PdRu3Zr2Si3 (010) surface (Amm2, No. 38), 16.3 Å slab / HSE06 / density of states within about 0.2 eV of the Fermi energy: 0.376 states/eV per atom
Ni2SnSe3 (P-3m1, No. 164) / HSE06 / density of states within about 0.4 eV of the Fermi energy: 0.440 states/eV per atom
LiF (I4/mmm, No. 139), neutral F monovacancy, (001)-oriented, in-plane biaxial strain of -1.6%, supercell size 32 atoms / PBEsol+D3(BJ) / net spin magnetic moment per cell: 1 μB / highest spin moment of any atom: 0.018 μB
Cu4AlTa (F-43m, No. 216) / AM05 (remark: doubtful: it includes the strain energy of another functional's geometry) / formation energy: 0.05 eV/atom